Computed values

Formula; Symmetry; System; Theory; Remark; Result
amorphous InGaZnO4 with 6.9 OH per nm²; -; band of the O-H stretch of weakly hydrogen-bonded OH bonded to Ga (one mode per cell) at the reacting site before the step O-H* + MoO2Cl2 → O-MoO2Cl* + HCl, 1.2 nm² cell; r2SCAN+rVV10; "such values missed their lab check in r2SCAN+rVV10; one small patch, and a learned potential made the glass"; "harmonic wavenumber 3688 1/cm; harmonic frequency of the deuterated isotopologue (D replacing H) 2685 1/cm"
diamond (C); -; divacancy (V2), net spin 1 μB at charge +1 and 2 μB at charge 0; HSE06 hybrid DFT; the spin is unsure; "mass-weighted displacement ΔQ between charge states +1 and 0 0.40 amu^½ Å; maximum atomic displacement between charge states +1 and 0 0.04 Å"
added lanthanum atom in borosilicate glass with B:Si = 4:15; -; charge +1, mean over cells; DD-PBE0 on r2SCAN geometries; "not checked against measurements; the glass is a bond-switching model; a lower path may be missing; an electronic state is unsure"; migration energy barrier to a distance of 10 Å, referenced to the lowest site 2.54 eV
gaseous GaMe(vinyl); -; name: methyl(vinyl)gallium; binary-encounter-Bethe (BEB) theory on G0W0 levels//ωB97X-D3(BJ); this method missed its lab check; maximum total electron ionization cross section σ_max 12.1 Å²
the reaction CH3CH2CH3* → CH3CH2CH2* + H* on Si-terminated Mo5Si3(110); -; -; rev-vdW-DF2; not checked against measurements; reaction energy with each species adsorbed separately -0.26 eV
oxygen interstitial in a-In2O3; -; at a site where it rests at charge 0 as a peroxide ion, with O bonded to In at 2.17 Å, In at 2.46 Å, In at 2.46 Å, and O bonded to In at 2.12 Å, In at 2.22 Å, Fermi level at the conduction band minimum, against ½O2; DD-PBE0; "a learned potential made the glass; not checked against measurements, and a related check on crystals missed; one site in one model; may include the glass's own relaxation"; formation energy in charge state -2 -1.09 eV
gaseous La(vinyl)3; -; name: trivinyllanthanum; PBE0-D3(BJ)//ωB97X-D3(BJ); not checked against measurements; "VIE 8.00 eV; AIE (cation rearranges) 4.33 eV; EA_vert 0.37 eV; EA_ad 0.48 eV; vertical detachment energy (VDE) of the anion 0.61 eV"
wurtzite GaN with Ca on 8.33% of the cation sites and Zr on 8.33% of the cation sites; -; (0001) film at +2% biaxial strain, one quasi-random Ga40Ca4Zr4N48 cell, uniform polarization reversal through the layered hexagonal structure; r2SCAN+rVV10; "this method missed its lab check; real films switch at far lower fields"; "homogeneous-switching coercive field from the path's steepest slope, forward 28.3 MV/cm; intrinsic switching field from the maximum slope of the energy path, backward 27.6 MV/cm"
unsaturated bond on a Si atom bonded to three other Si atoms, close to the interface of HfSiO4 on Si(001); -; 0.6 Å into the Si from interface 1, the upper (001) face of Si against HfSiO4, total charge 0, reaction: Si• + H2 → Si-H + H; RPBE; "one path at one site in one model; the same calculation in HSE06 missed its lab check"; E(separated products) − E(separated reactants) 1.34 eV
BAs; F-43m, cubic; Be_i at the 90° As-core Shockley partial, Burgers vector 1/6⟨112⟩, line along ⟨110⟩, glide plane (111), core structure: glide set, with the double-period reconstruction, one defect per 13.5 Å of line; HSE06 on r2SCAN geometries; "the same calculation in r2SCAN missed its lab check in Si; the core shifts or is rebuilt, so it depends on the defects' spacing; includes the potential of a charged line, which depends on the cell"; "defect–dislocation binding energy at EF = EV + 0.13 eV, positive for attraction 0.89 eV; defect–dislocation binding energy at EF = EV + 0.89 eV, positive for attraction 3.93 eV"
CH2CCHC/HfSi(210) adsorption system (Si-terminated surface, crystal axes chosen so that b < c < a); -; -; optB88-vdW//rev-vdW-DF2; the same calculation in rev-vdW-DF2 missed its lab check; formation energy relative to CH4(g) and H2(g) 4.20 eV
Ni at the Σ7 (0001) twist grain boundary in hcp Ru; -; substituting for Ru, 2.26 solute atoms per nm²; PBEsol + Landauer transport; "the same calculation in r2SCAN missed its lab check on pure metals' clean boundaries; the solute changed the boundary's structure; may not be converged"; "excess specific resistance relative to the clean boundary 0.009 fΩ m²; specific resistance (resistance × area) 0.634 fΩ m²; mean electron reflection probability 51.5 %; Landauer–Büttiker conductance per unit area 0.8126 ×10¹⁵ S/m²"
HfO2; Pca21; Sr on Hf's site next to Sr on Hf's site, charge -1, spin 1/2, about C1 symmetry, nucleus: Hf with 7 O at 2.01 to 2.29 Å, 2.09 Å from the atom with the most spin; DD-PBE0 on HSE06 geometries; the electron may be partly the host's own; integrated spin magnetization in the atom's Voronoi volume -0.010 electrons
hydrolysis of the Si–O bond in the SiO2 cluster model Si(OSiH3)F2-OSiH3 by H2O in aqueous solution; -; 1 further explicit water, in pure water, associative path; ωB97M-V/C-PCM//B3LYP-D4; this method missed its lab check; Gibbs free energy of the product complex relative to the separated reactants at 25 °C 29.9 kJ/mol
substitutional Ti on the Pd site in amorphous Pd80Si20; -; mean over sites; r2SCAN meta-GGA; "not checked against measurements; a learned potential made the glass"; substitution energy relative to bulk Ti and bulk Pd -0.87 eV
monocation [Ce(C6H5O7)(H2O)5]⁺ in water solution; -; "dodecahedral, singlet, ligand bound by 1 alcohol O and 2 carboxyl O, protonated at carboxyl O; ligand, in any protonation state: citrate"; ωB97M-V/SMD//B3LYP-D4 with no outer waters; -; "Ce IAO atomic charge 1.42 e; intrinsic atomic orbital charge on the citrate ligand -1.46 e; average H2O ligand charge (IAO) 0.21 e; most positive IAO partial charge among the hydrogen atoms 0.437 e"